1. (100) LiFeP surface in P4/nmm, no. 129, film 9.2 angstroms in thickness: DFT (PBE) (remark: doubtful) electronic density of states near the Fermi level (within about 0.2 eV) 0.667 states/eV per atom
2. MoS2, Fe substituting for Mo in a sheet, 25% Fe: DFT (PBE) net magnetic moment of the simulation cell (spin only) 2 μ_B, maximum local spin moment 1.953 μ_B
3. PdNi3Si4 in Pm, no. 6, substitutional Pt impurity at the Ni site (site 1 of 3), 16.7% Pt doping: DFT (PBE) length of lattice vector a 5.364 Å, cell parameter along the b axis 3.400 Å, cell length c 5.864 Å, mean dopant–neighbour distance over the 10 closest atoms 2.623 Å, ΔV/V (per-atom volumes) 3.182 %
4. (11-20) ScAlSb2 surface in R3m, no. 160, film 8.9 angstroms in thickness: DFT-LDA (remark: doubtful: the cells may differ in a second way, such as a distortion that only some of them made, so their differences needn't come from the stated change) ionization energy 5.22 eV
5. (11-20) CaAl2PbSi surface in P3m1, no. 156, film 4.3 angstroms in thickness: PBE+D3(BJ) (remark: doubtful: it includes the strain energy of another functional's geometry) surface formation energy 0.78 J/m²
6. Zr6CN5 in P2/m, neutral Zr vacancy (site 2 of 4), 24-atom cell, from the pure elements: r2SCAN meta-GGA (remark: doubtful: it includes the strain energy of another functional's geometry) formation energy E_f 3.50 eV
7. In3GaSe4 in Cm, no. 8, two-dimensional crystal, layer number N = 1: PBE+D4 (remark: doubtful) electron affinity χ 4.34 eV
8. CuZnO2 in P3m1, no. 156: MACE-MPA-0 (machine-learned potential) (remark: without LO-TO splitting) top zone-centre optical mode 441 cm⁻¹